formula	space group	functional	ΔH_mix relative to Zn₂GeSiN₄ (Pc) and Zn₂SnSiN₄ (Pc) [meV atom⁻¹]
Zn4SnGeSi2N8	P1	PBE	9.091